compound, space group, case, method, result
Pd3Cu2, P4/mmm, "(001) surface, 9.0 Å film", HSE06, calculated band gap 0.0 eV
MoW2NbS8, #6, "isolated sheet, 1L", rVV10, cleavage energy 0.5 J m-2
SnPdRhHf, #216, -, r2SCAN+rVV10, density of states within about 0.4 eV of the Fermi energy 0.542 states/eV per atom
RhAsTe (010) surface, #14, slab thickness = 9.3 Å, r2SCAN, electron work function 4.8 eV